Calculated properties

Formula & Symmetry & System & Theory & Remark & Result & observed \\
\hline
cubic iridium & Fm$\bar{3}$m, #225 & free-standing (100) nanofilm (thickness 3.08 nm), 16 ML thick & DFT-r2SCAN & - & relaxed interlayer distance between layers 1 and 2 from the top 1.818 angstrom; relaxed interlayer distance between layers 2 and 3 from the top 1.946 angstrom; relaxed interlayer distance between layers 3 and 4 from the top 1.929 angstrom & - \\
acid dissociation [Ni(NH$_{3}$)(H$_{2}$O)$_{5}$]²⁺ ⇌ [Ni(NH$_{3}$)(OH)(H$_{2}$O)$_{4}$]⁺ + H⁺ in water & - & - & ωB97M-V/SMD//B3LYP-D4 with no outer waters and a literature proton hydration energy & this method missed its lab check; the method's mean absolute error on like measurements is 4.1 log units & acid ionization constant (pK_a) at 25 °C 10.8; standard free energy of reaction (ΔG°_r, 25 °C) 61.4 kJ/mol & - \\
β-Si3N4(0001) with 6.0 NH2 and 6.0 NH per nm² & - & etch step (*N)2(*NH)SiF + H2O(g) → (*N)2SiF(OH)···*NH2 (H2O adding across the Si-N back bond (to *NH); biaxially strained by +2%), 1.56 nm² cell & r²SCAN+rVV10 & - & Si-O distance at the transition state (a bond that the reaction forms) 1.91 Å; N-H distance at the transition state (a bond that the reaction forms) 1.31 Å; oxygen–hydrogen separation in the transition state for the bond that breaks 1.16 angstrom; lower bound on the magnitude of the TS imaginary frequency 977 cm-1 & - \\
rock-salt TiC & Fm-3m & Pd on Ti's site & RPBE & not checked against measurements & isotropic elastic dipole (positive for lattice expansion) 1.8 eV & - \\
fcc Cu(111) / 7 atomic planes of Ta-terminated rock-salt TaN(111) / 3 atomic planes of bcc Ta(110) / fcc Cu(111) junction & - & listed from the bottom up, matched at 19:13:14:19 surface cells, strained by up to 3.9%, each crystal's close-packed rows turned from the last one's by 10° then 16° then 7°, the two leads aligned & DFT-r2SCAN & an idealized interface & lower copper net Bader charge per unit area -4.9 e/nm²; total Bader net charge of the TaN divided by cross-sectional area 4.5 e/nm²; net Bader charge per unit area of the Ta 4.3 e/nm²; net Bader charge of the upper Cu normalised to interface area -3.8 e/nm² & - \\
orthorhombic tantalum pentabromide & Pnma, #62 & - & optB88-vdW//rev-vdW-DF2 & not checked against measurements & Δ$_{f}$H at T = 298 K, harmonic, referenced to Ta(s) + Br$_{2}$(g) at p(Br$_{2}$) = 1 bar -1.246 eV/atom & - \\
neutral complex [Sb(NO$_{3}$)(OH)$_{2}$(H$_{2}$O)$_{2}$] in water & - & distorted square pyramidal, singlet, ligand bound by 1 O; ligand, in any protonation state: nitrate & ωB97M-V/SMD//B3LYP-D4 with no outer waters & - & E$_{HOMO}$ -10.183 eV; LUMO level (possibly a diffuse orbital) 0.616 eV; ΔG$_{solv}$ (implicit solvent) -153.2 kJ/mol; total dipole μ$_{tot}$ 16.30 D & - \\
NaCl-type tin monophosphide & - & - & RPBE & - & lattice parameter a 5.634 angstrom & a = 5.536 Å (NaCl type) \\
the gas-phase silylation Rh(EtCp)(CO)2 + SiH4 → Rh(SiH3)(CO)2 + EtCpH & - & EtCpH: 1-ethylcyclopentadiene & transition-state theory with Eckart tunneling on r²SCAN-D4//ωB97X-D3(BJ) & not checked against measurements; part of the path wasn't followed, so the barrier may be higher & log10 k at 100 °C (high-pressure limit, k in cm³ molecule⁻¹ s⁻¹) -30.2; log10 k at 200 °C (high-pressure limit, k in cm³ molecule⁻¹ s⁻¹) -26.6; log10 k at 300 °C (high-pressure limit, k in cm³ molecule⁻¹ s⁻¹) -24.2; log10 k at 400 °C (high-pressure limit, k in cm³ molecule⁻¹ s⁻¹) -22.4 & - \\
Si2N2O & Cmc21 & interstitial H next to interstitial H, charge +1, spin 1/2, about C1 symmetry, nucleus: H with 1 N at 1.06 Å, part of the defect, 1.52 Å from the atom with the most spin & DD-PBE0 on HSE06 geometries & this charge is never the stable one & isotropic ¹H HFCC a$_{iso}$ -31.2 MHz; ¹H dipolar hyperfine coupling T (A∥ = a$_{iso}$ + 2T) 27.8 MHz; net spin within the atom's Voronoi cell 0.051 electrons & - \\
Zr-substituted wurtzite Zn$_{0.67}$Mg$_{0.33}$O (cation-site fraction 4.17%) with compensating cation vacancies (cation-site fraction 4.17%) & - & cell and ions relaxed to zero stress, one Zn$_{28}$Mg$_{16}$Zr$_{2}$O$_{48}$ SQS cell, single ferroelectric domain & r²SCAN+rVV10 & - & clamped-ion piezoelectric stress constant e33 -0.36 C/m2; internal-strain contribution to the piezoelectric constant e33 2.15 C/m2; clamped-ion elastic stiffness constant c33 272 GPa & - \\
Si(CH$_{3}$)$_{3}$(OC(CF$_{3}$)(CHC(CF$_{3}$)(O)))/Ru(0001) & - & - & optB88-vdW//rev-vdW-DF2 & the same calculation in rev-vdW-DF2 missed its lab check & E$_{ad}$ (negative = bound) -2.83 eV; formation energy w.r.t. CH$_{4}$(g), SiH$_{4}$(g), H$_{2}$O(g), HF(g) and H$_{2}$(g) 6.74 eV & - \\
the reaction Si2H6* + I* → SiH3SiH2* + HI* on Si-terminated TaSi2(10-12) precovered with 6.5 I per nm² & - & 1.53 nm² cell & optB88-vdW//rev-vdW-DF2 & not checked against measurements; the surface itself rearranges; an adsorbed state may be short-lived; the search may have missed a lower arrangement of the layer & Δ$_{r}$E for separately adsorbed species 0.86 eV & - \\
sublimation 1/3 Cu3(C5ClF6N2)3(s) → CuC5ClF6N2(g) (C5ClF6N2 has SMILES FC(F)(F)c1n[n-]c(C(F)(F)F)c1Cl) & - & molecular crystal, P$\bar{1}$, Z = 2 (primitive cell), ordered model of the disordered structure & rev-vdW-DF2 & this method missed its lab check on differences between like compounds; this functional's sublimation energies depend on the pseudopotentials & vibrationless sublimation energy Δ$_{sub}$E at 0 K 298.7 kJ/mol; latent heat of sublimation at 298 K, estimated by subtracting 2RT from the static energy 293.7 kJ/mol & - \\
gas-phase reaction [BH2(SMe)]2 → 2 BH2(SMe) & - & - & r²SCAN-D4//PBE0-D3(BJ) & not checked against measurements & dissociation enthalpy at 298 K 89.0 kJ/mol & - \\
bare W(110) slab & - & reaction HfCp(NMe2)3 → C11H22HfN3* + H* (by C-H scission; HfCp(NMe2)3 = (cyclopentadienyl)tris(dimethylamido)hafnium) at a full inhibitor layer of bis(dimethylamino)dimethylsilane (bound by SiMe2(NMe2)2 → SiC4H12N* + C2H6N*; 1.3 per nm²), surface cell area 1.48 nm², p = 10 Pa & transition-state theory on r²SCAN+rVV10 & not checked against measurements; the inhibitors move aside, over an unknown barrier; with estimated vibrations & Arrhenius activation energy of the surface reaction starting from the adsorbed state at 250 °C 1.25 eV; log10 of the attempt frequency for reaction from the adsorbed state in s⁻¹ at 250 °C 8.2; log10 k$_{fwd}$ (k$_{fwd}$ in s⁻¹, adsorbed reactant) at 250 °C -3.8; log10(k$_{rev}$/s⁻¹) at 250 °C 2.6; base-10 logarithm of the reactive sticking coefficient, 250 °C -16.7 & - \\
a-GaZnO (Ga:Zn = 1:1) & - & Zn atom (neighbours O at 1.94, 1.95 and 2.03 Å; H at 1.61 Å; nearest metal Ga at 3.05 Å; 1.61 Å from the defect) at an O vacancy holding one H (charge +1; as H on metal; the missing O was bonded to 2 Ga and 1 Zn; nearest metals Zn at 1.9 Å, Ga at 2.1 Å, Ga at 2.2 Å, Ga at 3.2 Å and Zn at 3.2 Å) & LAK on r²SCAN geometries & such values missed their lab check; a learned potential made the glass & QCC C_Q for Zn-67 -17.6 MHz; quadrupolar asymmetry parameter η$_{Q}$ 0.82 & - \\
gas-phase oxidative addition Ir(EtCp) + NH3 → IrH(EtCp)(NH2) & - & - & transition-state theory with Eckart tunneling on ωB97M-V//ωB97X-D3(BJ) & this method missed its lab check on rates; in ωB97M-V at 300 °C it's limited by collisions, so only an upper bound; needs a change of spin, so may be far slower; overstated, as the saddle lies below the reactants; may be far slower at low pressure; strong spin-orbit coupling is left out & triplet-channel log₁₀[k$_{∞}$(100 °C)/(cm³ molecule⁻¹ s⁻¹)] -9.3; triplet-channel log₁₀[k$_{∞}$(200 °C)/(cm³ molecule⁻¹ s⁻¹)] -9.2; triplet-channel log₁₀[k$_{∞}$(300 °C)/(cm³ molecule⁻¹ s⁻¹)] -9.2; triplet-channel log₁₀[k$_{∞}$(400 °C)/(cm³ molecule⁻¹ s⁻¹)] -9.3 & - \\
a-InGaO (In:Ga = 3:1) & - & Ga atom (neighbours O at 1.80, 1.85, 1.88 and 1.89 Å; nearest metal In at 2.96 Å; 2.99 Å from the defect) at an O vacancy (charge +2; the missing O was bonded to 2 In and 1 Ga; nearest metals In at 2.4 Å, In at 2.5 Å, Ga at 3.0 Å, In at 3.2 Å and Ga at 3.4 Å) & LAK ΔSCF on r²SCAN geometries & not checked against measurements; a learned potential made the glass; without the cell's charged background, about 0.2 eV higher per unit of positive charge & ΔBE(Ga 2p) relative to the Ga mean in the defect-free film 0.19 eV & - \\
the reaction AlCl2I* → AlClI* + Cl* on Al-terminated Al3Ta(110) & - & - & r²SCAN+rVV10//rev-vdW-DF2 & this method puts whole depositions too far uphill & Δ$_{r}$E for separately adsorbed species 0.51 eV & - \\
MoF5 adsorbed on Si-terminated tetragonal MoSi2(112) & - & - & r²SCAN+rVV10//rev-vdW-DF2 & the same calculation in rev-vdW-DF2 missed its lab check on binding energies & Gibbs free energy change on adsorption (harmonic) at 200 °C and 10 Pa -1.98 eV; Gibbs free energy change on adsorption (harmonic) at 300 °C and 10 Pa -1.69 eV; Gibbs free energy change on adsorption (harmonic) at 400 °C and 10 Pa -1.40 eV & - \\
gaseous RuBr(CO)2 & - & name: bromodicarbonylruthenium & ωB97X-D3(BJ) & - & Hirshfeld-integrated spin density on each CO fragment 0.00 & - \\
heavily gallium-doped 3C-SiC (F-43m) with 0.926% silicon-site substitution (4.5×10²⁰ cm⁻³) & - & periodic charge-neutral doping, pristine r2SCAN lattice constants, SOC not included & DFT-r2SCAN & not checked against measurements & M$_{rms}$·V$_{cell}$ for dopant scattering of holes (q = 0.48 Å⁻¹, states 0.05 eV from E$_{v}$) 71 eV Å³ & - \\
dissociative (e,2e) reaction of gas-phase RhCl(CO)$_{3}$ leading to neutral Rh(CO)$_{3}$ and the Cl⁺ ion & - & - & B2GP-PLYP-D3(BJ)//ωB97X-D3(BJ) & not checked against measurements & 0 K thermochemical threshold energy 16.48 eV & - \\